r2SCAN run on Na2Cu(NO3)4 [P21/c] finished: rms displacement u_rms of N along [100] at T = 298 K = 0.142 angstrom, N rms displacement from equilibrium along b, ⟨u_b²⟩^(1/2), at 298 K = 0.132 angstrom, u_rms of N along c at 298 K = 0.144 angstrom, rms displacement u_rms of O along [100] at T = 298 K = 0.179 angstrom, O rms displacement from equilibrium along b, ⟨u_b²⟩^(1/2), at 298 K = 0.162 angstrom, u_rms of O along c at 298 K = 0.175 angstrom
r2SCAN run on KAuO [I4/mmm] finished: u_rms of K along c at 298 K = 0.126 angstrom, rms displacement of K perpendicular to c at 298 K = 0.132 angstrom, u_rms of Au along c at 298 K = 0.124 angstrom, rms displacement of Au perpendicular to c at 298 K = 0.107 angstrom, u_rms of O along c at 298 K = 0.139 angstrom, rms displacement of O perpendicular to c at 298 K = 0.112 angstrom
r2SCAN run on Na4GeO4 [P-1] finished: rms displacement u_rms of O along [100] at T = 298 K = 0.101 angstrom, O rms displacement from equilibrium along b, ⟨u_b²⟩^(1/2), at 298 K = 0.101 angstrom, u_rms of O along c at 298 K = 0.103 angstrom
r2SCAN run on MgIn2TiO6 [R3] finished: u_rms of Mg along c at 298 K = 0.078 angstrom, rms displacement of Mg perpendicular to c at 298 K = 0.071 angstrom, u_rms of In along c at 298 K = 0.070 angstrom, rms displacement of In perpendicular to c at 298 K = 0.064 angstrom, u_rms of Ti along c at 298 K = 0.066 angstrom, rms displacement of Ti perpendicular to c at 298 K = 0.064 angstrom
r2SCAN run on hexagonal NiSe [P63/mmc] finished: u_rms of Ni along c at 298 K = 0.091 angstrom, rms displacement of Ni perpendicular to c at 298 K = 0.088 angstrom, u_rms of Se along c at 298 K = 0.089 angstrom, rms displacement of Se perpendicular to c at 298 K = 0.078 angstrom
r2SCAN run on Al4CON2 [I-42m] finished: u_rms of Al along c at 298 K = 0.059 angstrom, rms displacement of Al perpendicular to c at 298 K = 0.059 angstrom, u_rms of C along c at 298 K = 0.060 angstrom, rms displacement of C perpendicular to c at 298 K = 0.064 angstrom, u_rms of O along c at 298 K = 0.065 angstrom, rms displacement of O perpendicular to c at 298 K = 0.063 angstrom
r2SCAN run on Ba3Ir2O9 [R-3c] finished: u_rms of Ba along c at 298 K = 0.112 angstrom, rms displacement of Ba perpendicular to c at 298 K = 0.089 angstrom, u_rms of Ir along c at 298 K = 0.087 angstrom, rms displacement of Ir perpendicular to c at 298 K = 0.069 angstrom, u_rms of O along c at 298 K = 0.107 angstrom, rms displacement of O perpendicular to c at 298 K = 0.096 angstrom
r2SCAN run on zirconium disilicide [Pnma] finished: rms displacement u_rms of Zr along [100] at T = 298 K = 0.064 angstrom, Zr rms displacement from equilibrium along b, ⟨u_b²⟩^(1/2), at 298 K = 0.057 angstrom, u_rms of Zr along c at 298 K = 0.056 angstrom, rms displacement u_rms of Si along [100] at T = 298 K = 0.076 angstrom, Si rms displacement from equilibrium along b, ⟨u_b²⟩^(1/2), at 298 K = 0.068 angstrom, u_rms of Si along c at 298 K = 0.071 angstrom
r2SCAN run on YHfSbO6 [P-31c] finished: u_rms of O along c at 298 K = 0.081 angstrom, rms displacement of O perpendicular to c at 298 K = 0.076 angstrom
r2SCAN run on CaMgGe2O6 [C2/c] finished: rms displacement u_rms of Ca along [100] at T = 298 K = 0.092 angstrom, Ca rms displacement from equilibrium along b, ⟨u_b²⟩^(1/2), at 298 K = 0.077 angstrom, u_rms of Ca along c at 298 K = 0.081 angstrom, rms displacement u_rms of Mg along [100] at T = 298 K = 0.076 angstrom, Mg rms displacement from equilibrium along b, ⟨u_b²⟩^(1/2), at 298 K = 0.076 angstrom, u_rms of Mg along c at 298 K = 0.072 angstrom
r2SCAN run on cupric arsenate [P-1] finished: rms displacement u_rms of Cu along [100] at T = 298 K = 0.096 angstrom, Cu rms displacement from equilibrium along b, ⟨u_b²⟩^(1/2), at 298 K = 0.112 angstrom, u_rms of Cu along c at 298 K = 0.083 angstrom, rms displacement u_rms of As along [100] at T = 298 K = 0.071 angstrom, As rms displacement from equilibrium along b, ⟨u_b²⟩^(1/2), at 298 K = 0.081 angstrom, u_rms of As along c at 298 K = 0.072 angstrom
r2SCAN run on RbLu(SO4)2 [P2/c] finished: rms displacement u_rms of S along [100] at T = 298 K = 0.083 angstrom, S rms displacement from equilibrium along b, ⟨u_b²⟩^(1/2), at 298 K = 0.079 angstrom, u_rms of S along c at 298 K = 0.093 angstrom, rms displacement u_rms of O along [100] at T = 298 K = 0.110 angstrom, O rms displacement from equilibrium along b, ⟨u_b²⟩^(1/2), at 298 K = 0.110 angstrom, u_rms of O along c at 298 K = 0.119 angstrom
r2SCAN+rVV10 run on BaCa5Te6 [C2/m] finished: rms displacement u_rms of Te along [100] at T = 298 K = 0.105 angstrom, Te rms displacement from equilibrium along b, ⟨u_b²⟩^(1/2), at 298 K = 0.104 angstrom, u_rms of Te along c at 298 K = 0.105 angstrom
r2SCAN run on shandite-type Co3Sn2S2 finished: u_rms of Co along c at 298 K = 0.079 angstrom, rms displacement of Co perpendicular to c at 298 K = 0.076 angstrom, u_rms of Sn along c at 298 K = 0.089 angstrom, rms displacement of Sn perpendicular to c at 298 K = 0.078 angstrom, u_rms of S along c at 298 K = 0.062 angstrom, rms displacement of S perpendicular to c at 298 K = 0.074 angstrom
r2SCAN+rVV10 run on hexagonal antiperovskite Ba3BiN finished: u_rms of Ba along c at 298 K = 0.146 angstrom, rms displacement of Ba perpendicular to c at 298 K = 0.123 angstrom, u_rms of Bi along c at 298 K = 0.137 angstrom, rms displacement of Bi perpendicular to c at 298 K = 0.116 angstrom, u_rms of N along c at 298 K = 0.108 angstrom, rms displacement of N perpendicular to c at 298 K = 0.121 angstrom
r2SCAN run on NaLa2TaO6 [P21/c] finished: rms displacement u_rms of Na along [100] at T = 298 K = 0.093 angstrom, Na rms displacement from equilibrium along b, ⟨u_b²⟩^(1/2), at 298 K = 0.090 angstrom, u_rms of Na along c at 298 K = 0.088 angstrom, rms displacement u_rms of La along [100] at T = 298 K = 0.081 angstrom, La rms displacement from equilibrium along b, ⟨u_b²⟩^(1/2), at 298 K = 0.076 angstrom, u_rms of La along c at 298 K = 0.083 angstrom
r2SCAN run on Sr7Y6SF30 [R-3] finished: u_rms of F along c at 298 K = 0.110 angstrom, rms displacement of F perpendicular to c at 298 K = 0.108 angstrom
r2SCAN run on SmZn12 [I4/mmm] finished: u_rms of Sm along c at 298 K = 0.079 angstrom, rms displacement of Sm perpendicular to c at 298 K = 0.069 angstrom, u_rms of Zn along c at 298 K = 0.117 angstrom, rms displacement of Zn perpendicular to c at 298 K = 0.096 angstrom
r2SCAN run on Ba2ZnO3 [C2/c] finished: rms displacement u_rms of Ba along [100] at T = 298 K = 0.103 angstrom, Ba rms displacement from equilibrium along b, ⟨u_b²⟩^(1/2), at 298 K = 0.087 angstrom, u_rms of Ba along c at 298 K = 0.085 angstrom, rms displacement u_rms of Zn along [100] at T = 298 K = 0.086 angstrom, Zn rms displacement from equilibrium along b, ⟨u_b²⟩^(1/2), at 298 K = 0.081 angstrom, u_rms of Zn along c at 298 K = 0.080 angstrom
r2SCAN run on Cu2MnSiS4 [Pmn21] finished: rms displacement u_rms of Si along [100] at T = 298 K = 0.087 angstrom, Si rms displacement from equilibrium along b, ⟨u_b²⟩^(1/2), at 298 K = 0.087 angstrom, u_rms of Si along c at 298 K = 0.085 angstrom, rms displacement u_rms of S along [100] at T = 298 K = 0.096 angstrom, S rms displacement from equilibrium along b, ⟨u_b²⟩^(1/2), at 298 K = 0.096 angstrom, u_rms of S along c at 298 K = 0.093 angstrom
r2SCAN run on La2ScAlS6 [P21/c] finished: rms displacement u_rms of La along [100] at T = 298 K = 0.104 angstrom, La rms displacement from equilibrium along b, ⟨u_b²⟩^(1/2), at 298 K = 0.086 angstrom, u_rms of La along c at 298 K = 0.097 angstrom, rms displacement u_rms of Sc along [100] at T = 298 K = 0.088 angstrom, Sc rms displacement from equilibrium along b, ⟨u_b²⟩^(1/2), at 298 K = 0.088 angstrom, u_rms of Sc along c at 298 K = 0.086 angstrom
r2SCAN run on Ba3In2(PO4)4 [P21/c] finished: rms displacement u_rms of P along [100] at T = 298 K = 0.081 angstrom, P rms displacement from equilibrium along b, ⟨u_b²⟩^(1/2), at 298 K = 0.076 angstrom, u_rms of P along c at 298 K = 0.075 angstrom, rms displacement u_rms of O along [100] at T = 298 K = 0.106 angstrom, O rms displacement from equilibrium along b, ⟨u_b²⟩^(1/2), at 298 K = 0.104 angstrom, u_rms of O along c at 298 K = 0.105 angstrom
r2SCAN run on Mg2Al3TiS8 [R-3m] finished: u_rms of Mg along c at 298 K = 0.097 angstrom, rms displacement of Mg perpendicular to c at 298 K = 0.096 angstrom, u_rms of Al along c at 298 K = 0.096 angstrom, rms displacement of Al perpendicular to c at 298 K = 0.095 angstrom, u_rms of Ti along c at 298 K = 0.084 angstrom, rms displacement of Ti perpendicular to c at 298 K = 0.095 angstrom
r2SCAN+rVV10 run on Ba4Fe2S4I5 [I4/m] finished: u_rms of I along c at 298 K = 0.147 angstrom, rms displacement of I perpendicular to c at 298 K = 0.130 angstrom
r2SCAN+rVV10 run on Rb2Hg2PdCl8 [C2/m] finished: rms displacement u_rms of Pd along [100] at T = 298 K = 0.128 angstrom, Pd rms displacement from equilibrium along b, ⟨u_b²⟩^(1/2), at 298 K = 0.120 angstrom, u_rms of Pd along c at 298 K = 0.131 angstrom, rms displacement u_rms of Cl along [100] at T = 298 K = 0.148 angstrom, Cl rms displacement from equilibrium along b, ⟨u_b²⟩^(1/2), at 298 K = 0.190 angstrom, u_rms of Cl along c at 298 K = 0.166 angstrom
r2SCAN+rVV10 run on LaScTe3 [Pnma] finished: rms displacement u_rms of La along [100] at T = 298 K = 0.094 angstrom, La rms displacement from equilibrium along b, ⟨u_b²⟩^(1/2), at 298 K = 0.121 angstrom, u_rms of La along c at 298 K = 0.129 angstrom, rms displacement u_rms of Sc along [100] at T = 298 K = 0.099 angstrom, Sc rms displacement from equilibrium along b, ⟨u_b²⟩^(1/2), at 298 K = 0.099 angstrom, u_rms of Sc along c at 298 K = 0.108 angstrom
r2SCAN run on silver pyrotungstate [P-1] finished: rms displacement u_rms of Ag along [100] at T = 298 K = 0.149 angstrom, Ag rms displacement from equilibrium along b, ⟨u_b²⟩^(1/2), at 298 K = 0.125 angstrom, u_rms of Ag along c at 298 K = 0.097 angstrom, rms displacement u_rms of W along [100] at T = 298 K = 0.072 angstrom, W rms displacement from equilibrium along b, ⟨u_b²⟩^(1/2), at 298 K = 0.098 angstrom, u_rms of W along c at 298 K = 0.081 angstrom
r2SCAN run on ScRu2 [P63/mmc] finished: u_rms of Sc along c at 298 K = 0.082 angstrom, rms displacement of Sc perpendicular to c at 298 K = 0.085 angstrom, u_rms of Ru along c at 298 K = 0.070 angstrom, rms displacement of Ru perpendicular to c at 298 K = 0.075 angstrom
r2SCAN+U run on SrMn(SO4)2 [R-3] finished: u_rms of Sr along c at 298 K = 0.112 angstrom, rms displacement of Sr perpendicular to c at 298 K = 0.104 angstrom, u_rms of Mn along c at 298 K = 0.096 angstrom, rms displacement of Mn perpendicular to c at 298 K = 0.092 angstrom, u_rms of S along c at 298 K = 0.087 angstrom, rms displacement of S perpendicular to c at 298 K = 0.078 angstrom
r2SCAN run on CaMg(TeO3)2 [C2/c] finished: rms displacement u_rms of Te along [100] at T = 298 K = 0.100 angstrom, Te rms displacement from equilibrium along b, ⟨u_b²⟩^(1/2), at 298 K = 0.135 angstrom, u_rms of Te along c at 298 K = 0.113 angstrom, rms displacement u_rms of O along [100] at T = 298 K = 0.149 angstrom, O rms displacement from equilibrium along b, ⟨u_b²⟩^(1/2), at 298 K = 0.135 angstrom, u_rms of O along c at 298 K = 0.130 angstrom
r2SCAN+U run on Mg14NiVO16 [P4/mmm] finished: u_rms of O along c at 298 K = 0.063 angstrom, rms displacement of O perpendicular to c at 298 K = 0.063 angstrom
r2SCAN run on aluminium antimonate [Cmmm] finished: rms displacement u_rms of Al along [100] at T = 298 K = 0.058 angstrom, Al rms displacement from equilibrium along b, ⟨u_b²⟩^(1/2), at 298 K = 0.059 angstrom, u_rms of Al along c at 298 K = 0.055 angstrom, rms displacement u_rms of Sb along [100] at T = 298 K = 0.046 angstrom, Sb rms displacement from equilibrium along b, ⟨u_b²⟩^(1/2), at 298 K = 0.055 angstrom, u_rms of Sb along c at 298 K = 0.041 angstrom